DFT results

Within r2SCAN-D4//ωB97X-D3(BJ), the gas-phase dissociative electron attachment e⁻ + BCl2(OEt) → BCl2⁻ + OEt (remark: not checked against measurements; a structure keeps a stray imaginary mode) is found to have a thermodynamic threshold energy at 0 K of 4.34 eV.